{"formula": "HoYN2", "sg": "#166", "xc": "r2SCAN shifted to the HSE06 gap", "remark": "4f levels left out", "calculated optical absorption onset relative to Eg [eV]": 0.46, "direct optical absorption onset E_onset at 10 μm⁻¹ [eV]": 1.56, "direct absorption coefficient at 589 nm [per μm]": 19, "ideal solar cell efficiency for a 0.5 μm thick absorber with direct absorption only [%]": 19.4}
{"formula": "Sr2LaFe3O9", "sg": "#164", "xc": "r2SCAN+U shifted to the HSE06 gap", "calculated optical absorption onset relative to Eg [eV]": 0.03, "direct optical absorption onset E_onset at 10 μm⁻¹ [eV]": 0.71, "direct absorption coefficient at 589 nm [per μm]": 53, "ideal solar cell efficiency for a 0.5 μm thick absorber with direct absorption only [%]": 20.5}
{"formula": "GaV3O8", "sg": "#8", "xc": "r2SCAN+U shifted to the HSE06 gap", "calculated optical absorption onset relative to Eg [eV]": 0.13, "direct optical absorption onset E_onset at 10 μm⁻¹ [eV]": 2.22, "direct absorption coefficient at 589 nm [per μm]": 5.0, "ideal solar cell efficiency for a 0.5 μm thick absorber with direct absorption only [%]": 22.0}
{"formula": "Tl2AcScTe4", "sg": "#10", "xc": "r2SCAN+rVV10 shifted to the HSE06 gap", "calculated optical absorption onset relative to Eg [eV]": 1.06, "direct optical absorption onset E_onset at 10 μm⁻¹ [eV]": 2.41, "direct absorption coefficient at 589 nm [per μm]": 4.4, "ideal solar cell efficiency for a 0.5 μm thick absorber with direct absorption only [%]": 9.7}